Calculated properties

* adsorbate-free Pd (111) facet, F atom (in F2N; bonded to N; one of 2 alike) of reacted NF3 (split into F2N (on Pd) and F (on Pd)), surface concentration Γ = 0.95 nm⁻²: r2SCAN+rVV10 (remark: other products may be lower) bond distance R(F–N) 1.41 Å, height along the surface normal, measured from the adsorbate-free slab's topmost heavy atom 2.5 Å